DFT results

| Formula | Symmetry | System | Theory | Remark | Electron affinity χ [eV] |
|---|---|---|---|---|---|
| Sr2BeP2 | Cmc21 | (100) surface, 7.9 Å film | r2SCAN | - | 2.79 |
| monoclinic RuAsSe | P21/c | (100) slab, 11.2 Å film | PBEsol | - | 4.76 |
| AgIn2Te3I | Cm | (010) surface, 4.4 Å film | PBEsol | - | 3.75 |
| trigonal ordered In0.75Al0.25As | P3m1 | (11-20) slab, 6.3 Å film | LDA | - | 4.39 |
| orthorhombic LuCuO3 | Pnma | (100) slab, 9.1 Å film | HSE12s+SOC | - | 5.10 |
| monoclinic Sn2Mo2S5Se3 | Cm | ultrathin sheet, 1 layer | HISS | doubtful | 4.99 |
| orthorhombic CsClF2 | Pnnm | (010) slab, 7.6 Å film | HSE06 | - | 2.04 |
| ZrPtSSe3 | - | tin replacing zirconium (Sn_{Zr}) in a sheet, 1 in 6 | HISS+SOC | doubtful | 4.61 |
| rhombohedral Cd4ZnS4Te | R3m | (11-20) slab, 6.2 Å film | HISS+SOC | - | 3.57 |
| tetragonal LiBaBi | P4/nmm | (100) slab, 14.9 Å film | TASK | - | 0.78 |
| Sc2Zn2O5 | P-3m1 | (10-10) surface, 5.5 Å film | r2SCAN | - | 4.32 |
| tetragonal neptunium(IV) chloride | I41/amd | (110) slab, 11.6 Å film | r2SCAN | doubtful: the cell isn't fully relaxed | 6.83 |